DFT results

When the band of the O-H stretch of hydrogen-bonded OH bonded to Si (one mode per cell) at the reacting site before the step Hf-O-H* + Zr(NMe2)4 → Hf-O-Zr(NMe2)3* + HNMe2 (earlier: HfCl4 binds at O-H and loses Cl as HCl, then H2O replaces the grafted group's Cl with OH, releasing HCl (three times)) on α-cristobalite SiO2(101) with 4.9 single silanols per nm² (1.6 nm² cell) is calculated with r2SCAN+rVV10 (remark: such values missed their lab check in r2SCAN+rVV10), the harmonic vibrational frequency is 3357 cm-1 and the harmonic vibrational frequency upon H-to-D isotopic substitution is 2453 cm-1.